o-hafnium(IV) oxide in Pca2$_{1}$, No. 29, H–H defect pair (H$_{\mathrm{i}}$–H$_{\mathrm{i}}$), energetically preferred configuration in each charge state by hybrid DFT (HSE06) (remark: not checked against measurements) => formation energy change ΔE$_{form}$ of the defect in charge state 0 for a -1.5% hydrostatic change in cell volume 112 meV, formation energy change ΔE$_{form}$ of the defect in charge state 0 for a +1.5% hydrostatic change in cell volume -106 meV, strain-induced shift in formation energy under -2% in-plane biaxial strain on (001), charge state q = 0 241 meV, strain-induced shift in formation energy under +2% in-plane biaxial strain on (001), charge state q = 0 -248 meV, strain-induced shift in formation energy for charge state q = 0, uniaxial stress along [100], ε = -1% 33 meV, strain-induced shift in formation energy for charge state q = 0, uniaxial stress along [100], ε = +1% -36 meV
3C-SiC in F-43m, O on C's site next to P on Si's site, in its lowest form at each charge by hybrid DFT (HSE06) (remark: the pair may not be bound; not checked against measurements) => variation in defect formation energy with Fermi level at the top of the valence band, charge state +3, isotropic volume change of -1.5% -36 meV, variation in defect formation energy with Fermi level at the top of the valence band, charge state +3, isotropic volume change of +1.5% 31 meV, change in defect formation energy at -2% biaxial strain in the (001) plane, most favorable orientation, charge state +3, Fermi level at the VBM 172 meV, change in defect formation energy at +2% biaxial strain in the (001) plane, most favorable orientation, charge state +3, Fermi level at the VBM 481 meV, E$_{form}$(ε = -1%) − E$_{form}$(ε = 0), uniaxial σ ∥ [110], q = +3, E$_{F}$ = E$_{V}$, lowest-energy orientation 148 meV, E$_{form}$(ε = +1%) − E$_{form}$(ε = 0), uniaxial σ ∥ [110], q = +3, E$_{F}$ = E$_{V}$, lowest-energy orientation 87 meV